Computed values

formula, space group, method, calculated minimum direct band gap [eV], measured
cubic carbon, "Fd-3m, No. 227", WC, 5.591, "smallest direct gap = 7.3 eV (diamond, Γ25'v to Γ15c)"
orthorhombic Ga5As4Bi, "Imm2, No. 44", PBEsol0, 0.619, -